| Compound | System | Method | Remark | Result |
|---|---|---|---|---|
| bare W(110) | tetrakis(dimethylamido)zirconium adsorbed on a full inhibitor layer of butanethiol (bound by BuSH → C4H9* + S* + ½ H2; 2.7 per nm²), less one molecule per cell,, 1.48 nm² cell, gas at 10 Pa | transition-state theory on r²SCAN+rVV10 | not checked against measurements; its electronic state is in doubt; with estimated vibrations | log10 of the equilibrium site occupancy (fraction of sites) by the intact molecule at 250 °C, neglecting reactions -5.2 |
| amorphous SiO_x network with stoichiometry x = 1.75 (represented by Si40O70) | reaction Si-O + NH3 → Si-NH2 + H-O of one molecule with one Si-O bond, at the bond with the most stable TS found | rev-vdW-DF2 on r²SCAN+rVV10 geometries | barely checked against measurements; the glass is a bond-switching model; probably about 0.2 eV too low, to judge by coupled cluster on molecules | reaction barrier measured from the molecule's most stable state beside the bond 1.02 eV |
| clean Ge(100)-p(2×2) with buckled dimers | surface Ge atom (bonded to 3 Ge, and to Zn of the adsorbate; 0.4 Å below the adsorbate-free surface's top heavy atom) beside reacted ZnEt2 (split into C2H5Zn (on Ge) and C2H5 (on Ge)), adsorbate coverage of 0.78 per nm² | HSE06 ΔSCF on r²SCAN+rVV10 geometries | its lab check passed, but had no case like this; a 3p hole stands in for the 3d one; other products may be lower | Ge 3d5/2 BE (vs. E_vac of the adsorbate-free surface, one-point calibration to experiment) 33.48 eV; Ge 3d5/2 relative binding energy (substrate line set to zero) -0.34 eV |
| zinc-assisted abstraction MoO2Cl2* + Zn* → MoO2Cl* + ZnCl* on Mo(110) precovered with 14.3 Zn per nm² | slab area 1.12 × 10⁻¹⁴ cm² per cell | rev-vdW-DF2 | this method missed its lab check on clean surfaces' barriers; the barrier may be too low, as DFT didn't follow the whole path; DFT didn't follow the whole path | E_act vs. separately adsorbed reactants 0.09 eV |